First-principles data

DFT-PBEsol predicts that NaAuTe [F-43m] has a shear modulus (Hill average) of 22.18 GPa, a Young's modulus (Hill average) of 58.35 GPa, an elastic constant C11 of 75.47 GPa, an elastic constant C12 of 41.34 GPa, an elastic constant C44 of 26.43 GPa and a Poisson's ratio (Hill average) of 0.316.

MACE-MPA-0 (machine-learned potential) predicts that CsLiCdO2 [P3m1] has a shear modulus (Hill average) of 24.86 GPa, a Young's modulus (Hill average) of 64.34 GPa, an elastic constant C11 of 77.70 GPa, an elastic constant C12 of 28.82 GPa, an elastic constant C13 of 38.21 GPa and an elastic constant C33 of 113.9 GPa.

MACE-MPA-0 (machine-learned potential) predicts that HfTiNbGa [P4mm] has a shear modulus (Hill average) of 47.14 GPa, a Young's modulus (Hill average) of 126.0 GPa, an elastic constant C11 of 164.2 GPa, an elastic constant C12 of 121.9 GPa, an elastic constant C13 of 96.62 GPa and an elastic constant C33 of 194.2 GPa.

vdW-DF predicts that HfRuI2Br4 [C2/m] has a shear modulus (Hill average) of 5.21 GPa, a Young's modulus (Hill average) of 13.42 GPa, a highest zone-centre vibration of the computed cell of 223.6 cm⁻¹ and a Poisson's ratio (Hill average) of 0.287.

PET-MAD-S 1.6 (machine-learned potential) predicts that MgZn2Se3 [P3m1] has a shear modulus (Hill average) of 24.55 GPa, a Young's modulus (Hill average) of 64.16 GPa, an elastic constant C11 of 94.23 GPa, an elastic constant C12 of 37.67 GPa, an elastic constant C13 of 32.39 GPa and an elastic constant C33 of 104.1 GPa.

PET-OMat-S (machine-learned potential) gives Mo3As2P [P-62c] a shear modulus (Hill average) of 119.8 GPa, a Young's modulus (Hill average) of 297.2 GPa, a highest zone-centre vibration of the computed cell of 358.1 cm⁻¹, an energy of mixing from MoP and MoAs in the P-6m2 structure of 18.05 meV/atom, a Poisson's ratio (Hill average) of 0.240 and a longitudinal speed of sound in a polycrystal of 6.511 km/s.

PET-OMAD-S (machine-learned potential) predicts that SrPtCuZn [R3m] has a shear modulus (Hill average) of 26.63 GPa, a Young's modulus (Hill average) of 70.04 GPa, an elastic constant C11 of 147.6 GPa, an elastic constant C12 of 73.52 GPa, an elastic constant C13 of 19.54 GPa and an elastic constant C33 of 87.70 GPa.

PET-OMAD-S (machine-learned potential) gives WVSi2 [P-6m2] a shear modulus (Hill average) of 68.73 GPa, a Young's modulus (Hill average) of 185.1 GPa, an elastic constant C11 of 218.2 GPa, an elastic constant C12 of 172.9 GPa, an elastic constant C13 of 191.6 GPa and an elastic constant C33 of 313.7 GPa.

PET-OMat-S (machine-learned potential) predicts that Ag2SiTe3 [Imm2] has a shear modulus (Hill average) of 12.71 GPa, a Young's modulus (Hill average) of 34.41 GPa, a Poisson's ratio (Hill average) of 0.353, a longitudinal speed of sound in a polycrystal of 3.183 km/s, a transverse speed of sound in a polycrystal of 1.516 km/s and an elastic Debye temperature of 161.0 K.

SevenNet-l3i5 (machine-learned potential) gives NaLa2C3O9F [P-6m2] a shear modulus (Hill average) of 32.29 GPa, a Young's modulus (Hill average) of 86.09 GPa, an elastic constant C11 of 153.1 GPa, an elastic constant C12 of 79.33 GPa, an elastic constant C13 of 43.71 GPa and an elastic constant C33 of 140.7 GPa.

SevenNet-l3i5 (machine-learned potential) predicts that Cu2CdSiO4 [C2/m] has a shear modulus (Hill average) of 46.23 GPa, a Young's modulus (Hill average) of 125.0 GPa, a Poisson's ratio (Hill average) of 0.351, a longitudinal speed of sound in a polycrystal of 5.959 km/s, a transverse speed of sound in a polycrystal of 2.852 km/s and an elastic Debye temperature of 415.8 K.

PET-OMat-S (machine-learned potential) predicts that Cs2AuSb [Cmcm] has a shear modulus (Hill average) of 6.04 GPa, a Young's modulus (Hill average) of 15.75 GPa, a Poisson's ratio (Hill average) of 0.305, a longitudinal speed of sound in a polycrystal of 1.970 km/s, a transverse speed of sound in a polycrystal of 1.044 km/s and an elastic Debye temperature of 98.53 K.

PET-MAD-S 1.6 (machine-learned potential) predicts that KAsF4 [C2] has a shear modulus (Hill average) of 7.96 GPa, a Young's modulus (Hill average) of 21.09 GPa, a Poisson's ratio (Hill average) of 0.324, a longitudinal speed of sound in a polycrystal of 3.142 km/s, a transverse speed of sound in a polycrystal of 1.602 km/s and an elastic Debye temperature of 208.1 K.

GFN1-xTB (tight binding) gives ordered Sn0.1Ge0.1Si0.8 [Cm] a shear modulus (Hill average) of 40.49 GPa, a Young's modulus (Hill average) of 104.4 GPa, a highest zone-centre vibration of the computed cell of 463.7 cm⁻¹, an energy of mixing from GeSi4 and SnSi4 in the C2/m structure of -16.47 meV/atom, a Poisson's ratio (Hill average) of 0.289 and a Vickers hardness (empirical estimate) of 6.114 GPa.

DFT-PBEsol gives CaZn3Bi2N6 [P1] a shear modulus (Hill average) of 42.64 GPa, a Young's modulus (Hill average) of 113.9 GPa, a highest zone-centre vibration of the computed cell of 628.3 cm⁻¹, a Poisson's ratio (Hill average) of 0.336, a longitudinal speed of sound in a polycrystal of 4.964 km/s and a transverse speed of sound in a polycrystal of 2.468 km/s.

PET-OMAD-S (machine-learned potential) predicts that ordered AlAs0.25Sb0.75 [P-4m2] has a shear modulus (Hill average) of 29.39 GPa, a Young's modulus (Hill average) of 74.75 GPa, an elastic constant C11 of 99.43 GPa, an elastic constant C12 of 23.13 GPa, an elastic constant C13 of 41.67 GPa and an elastic constant C33 of 79.34 GPa.

DFT-PBEsol gives Mg2Mn2SeTe3 [P-4m2] (remark: not the ground state) a shear modulus (Hill average) of 11.41 GPa, a Young's modulus (Hill average) of 31.42 GPa, an elastic constant C11 of 63.06 GPa, an elastic constant C12 of 29.55 GPa, an elastic constant C13 of 37.59 GPa and an elastic constant C33 of 48.57 GPa.

PET-OMAD-S (machine-learned potential) gives Nb7Au [P4/mmm] a shear modulus (Hill average) of 41.15 GPa, a Young's modulus (Hill average) of 113.7 GPa, an elastic constant C11 of 224.1 GPa, an elastic constant C12 of 122.4 GPa, an elastic constant C13 of 130.9 GPa and an elastic constant C33 of 220.0 GPa.

PET-MAD-S 1.6+D3(BJ) (machine-learned potential) gives scandium(III) selenide [P2_1/m] a shear modulus (Hill average) of 28.29 GPa, a Young's modulus (Hill average) of 70.56 GPa, a Poisson's ratio (Hill average) of 0.247, a longitudinal speed of sound in a polycrystal of 4.324 km/s, a transverse speed of sound in a polycrystal of 2.506 km/s and an elastic Debye temperature of 286.7 K.

DFT-PBEsol predicts that antiperovskite Mg3NAs has a shear modulus (Hill average) of 75.65 GPa, a Young's modulus (Hill average) of 178.2 GPa, an elastic constant C11 of 184.6 GPa, an elastic constant C12 of 45.96 GPa and an elastic constant C44 of 80.21 GPa.

PET-MAD-S 1.6 (machine-learned potential) gives HgGeF6 [R-3] a shear modulus (Hill average) of 11.20 GPa, a Young's modulus (Hill average) of 29.69 GPa, an elastic constant C11 of 43.01 GPa, an elastic constant C12 of 12.34 GPa, an elastic constant C13 of 24.55 GPa and an elastic constant C33 of 53.44 GPa.

rVV10 gives Na2RuCl6 [R-3] a shear modulus (Hill average) of 9.48 GPa, a Young's modulus (Hill average) of 24.61 GPa, an elastic constant C11 of 38.36 GPa, an elastic constant C12 of 16.57 GPa, an elastic constant C13 of 12.30 GPa and an elastic constant C33 of 27.59 GPa.

PET-MAD-S 1.6 (machine-learned potential) predicts that NbPt3 [P4/mmm] has a shear modulus (Hill average) of 86.43 GPa, a Young's modulus (Hill average) of 225.8 GPa, an elastic constant C11 of 312.4 GPa, an elastic constant C12 of 94.06 GPa, an elastic constant C13 of 153.3 GPa and an elastic constant C33 of 339.6 GPa.

DFT-PBEsol gives ordered Ga2S2Te0.5Se0.5 [Imm2] a shear modulus (Hill average) of 19.71 GPa, a Young's modulus (Hill average) of 47.81 GPa, a Poisson's ratio (Hill average) of 0.213, a longitudinal speed of sound in a polycrystal of 3.629 km/s and a transverse speed of sound in a polycrystal of 2.192 km/s.